Simulation summary

With r2SCAN molecular dynamics, we obtain for a PKA on the Si sublattice of hexagonal SiC (space group P6_3mc) (primary knock-on atom with 4 bonds to C on one of the crystallographically distinct 4H sites, supercell of 192 atoms at 0 K, launched in the [0.83 -1 0.17 -0.06] direction, 51° from head-on to a bonded atom, along a line missing the carbon atom 3.6 Å ahead by 0.6 Å) (remark: not checked against measurements; from the kinematics of one head-on collision with a free atom) a minimum H ion energy to give the threshold recoil (for any lasting damage) of 367 eV, a minimum He ion energy to give the threshold recoil (for any lasting damage) of 112 eV, a minimum B ion energy to give the threshold recoil (for any lasting damage) of 61.2 eV, a minimum F ion energy to give the threshold recoil (for any lasting damage) of 51.0 eV, a minimum Ar ion energy to give the threshold recoil (for any lasting damage) of 50.6 eV and a minimum As ion energy to give the threshold recoil (for any lasting damage) of 61.9 eV.